Computed values

Task: estimate the r2SCAN result for the Mg-Ni-Pt compound Mg$_{3}$NiPt$_{2}$ [Cmmm].
Answer: absorption cross section per particle volume (C$_{abs}$/V) for a small sphere immersed in water, 400 to 700 nm 18 μm²/μm³ and absorption cross section per particle volume (C$_{abs}$/V) for a small sphere immersed in water, 700 to 1350 nm 4.8 μm²/μm³

Task: estimate the r²SCAN+rVV10 result for Ta2MoSeS5 [Cm].
Answer: C11 206 GPa, C12 58.0 GPa, C13 8.5 GPa, C22 202 GPa, C23 7.7 GPa and C33 48.5 GPa